| compound | symmetry | theory | result |
|---|---|---|---|
| AgPdSe2 | R3m | DFT (r2SCAN) | 4d orbital population per Ag atom (occupied states) 9.8; occupied Ag 4d band centre relative to EF -4.25 eV; 4d orbital population per Pd atom (occupied states) 8.9; occupied Pd 4d band centre relative to EF -3.63 eV; 4p orbital population per Se atom (occupied states) 4.5; occupied Se 4p band centre relative to EF -3.71 eV |
| Ba3SiN3H | Cmce | DFT (r2SCAN) | 1s orbital population per H atom (occupied states) 1.6; centroid of the occupied H 1s PDOS (E_VBM = 0) -2.94 eV |